Calculated properties

crystal & case & method & remark & ΔE$_{seg}$ referenced to the centre of the slab (negative favours segregation) [eV per N] \\
\hline
a free-standing (101) film of 6 cation layers cut from tetragonal (P42/nmc) HfO2 & indexed on a 3.6 × 3.6 × 5.2 Å cell, with 2 H2O taken up on each face, doped with 2 N for O and 1 O vacancy per 45 Å² cell, dopants in the outermost cation layer at the face with the lower vacuum level before doping & one-shot HSE06 on r²SCAN+rVV10 orbitals and geometries & the same calculation in r2SCAN+rVV10 missed its lab check; the doped film is only metastable & -1.006 \\